First-principles data

IrCo2 (space group C2/c) / MACE-MPA-0 (machine-learned potential) (remark: without LO-TO splitting) / ω$_{max}$(Γ): 238 cm⁻¹
LiAu$_2$Sb$_2$ (space group I4/mmm) / PET-OMAD-S (machine-learned potential) (remark: without LO-TO splitting) / ω$_{max}$(Γ): 181 cm⁻¹